First-principles data

SevenNet-l3i5+D3(BJ) (machine-learned potential) predicts that BaZrSi2O7 in Imma has a compression modulus of 219 GPa.
MACE-MPA-0 (machine-learned potential) gives Zn<sub>3</sub>Ga<sub>2</sub>O<sub>6</sub> in R3m a compression modulus of 151 GPa.
SevenNet-l3i5 (machine-learned potential) predicts that ordered Sn<sub>0.25</sub>Si<sub>0.75</sub>O<sub>2</sub> in Immm has a compression modulus of 230 GPa.
PET-OMat-S (machine-learned potential) gives Cs4HfPbCl12 in R-3m a compression modulus of 7 GPa.